Q: What does r2SCAN meta-GGA give for interstitial H (charge 0; as H on metal; nearest metals Zn at 1.8 Å, Zn at 2.3 Å, Zn at 2.3 Å, Ga at 2.3 Å and Ga at 2.5 Å) in amorphous In-Ga-Zn oxide (In:Ga:Zn = 4:1:1) (remark: not checked against measurements; a learned potential made the glass; the structure isn't a minimum in HSE06; this form is never the stable one in HSE06)?
A: The standard deviation of the whole ESR pattern from In, Ga and H hyperfine splittings is 16.7 mT, the standard deviation of the whole ESR pattern from In, Ga and H hyperfine splittings (without the nucleus that adds most) is 3.3 mT and the participation ratio of the spin (as a share of a cell of about 170 atoms) is 0.034.